Simulation summary

Ba3CdO4 (Cmmm); LDA; shear modulus (Hill average): 27.93 GPa; Young's modulus (Hill average): 74.27 GPa; Poisson's ratio (Hill average): 0.330; longitudinal speed of sound in a polycrystal: 4.055 km/s; transverse speed of sound in a polycrystal: 2.044 km/s
chalcopyrite CuGaS2; LDA; formation energy: -0.70 eV per atom